atomic F adsorbed on Rh(100) | optB88-vdW//rev-vdW-DF2 (remark: the same calculation in rev-vdW-DF2 missed its lab check on binding energies) | harmonic free energy of adsorption at 10 Pa (200 °C): -3.02 eV | harmonic free energy of adsorption at 10 Pa (300 °C): -2.81 eV | harmonic free energy of adsorption at 10 Pa (400 °C): -2.61 eV
hydroxylated rutile SnO2(110) with 4.7 terminal OH and 4.7 bridging OH per nm², reaction OH* + AcOH → OAc* + H2O (surface group's replacement), surface supercell of 1.29 nm² | transition-state theory on ωB97M-V//r2SCAN+rVV10 (remark: not checked against measurements; sensitive to the slab's thickness) | log10 of the rate of crossing the barrier in s⁻¹ (from the gas at 1 Torr, per free site, 100 °C): -4.8 | log10 of the rate of crossing the barrier in s⁻¹ (from the gas at 1 Torr, per free site, 200 °C): -3.9 | log10 of the rate of crossing the barrier in s⁻¹ (from the gas at 1 Torr, per free site, 300 °C): -3.3 | log10 of the rate of crossing the barrier in s⁻¹ (from the gas at 1 Torr, per free site, 400 °C): -2.8 | log10 of the rate constant of crossing the barrier in s⁻¹ (from the adsorbed state, 100 °C): -1.4 | log10 of the rate constant of crossing the barrier in s⁻¹ (from the adsorbed state, 200 °C): 1.4
uncoated RuAl(110) substrate, ordered monolayer of the thiol C2H6S (R-SH → RS* + ½ H2, R = ethyl), 3.99 molecules/nm², 1 per cell | optB88-vdW on rev-vdW-DF2 geometries (remark: not checked against measurements; r2SCAN+rVV10's magnetism here may be an artefact; noisy by about 0.05 eV) | work function of the uncoated surface: 4.92 eV
a-In–Ga–Zn–O with cation ratio In:Ga:Zn = 5:1:3, O atom (bonded to 3 In and 1 Zn at 2.04 to 2.50 Å), quenched sample no. 5, free of defects | LAK on r2SCAN geometries (remark: such values missed their lab check; a learned potential made the glass) | quadrupole coupling C_Q of ¹⁷O: 3.34 MHz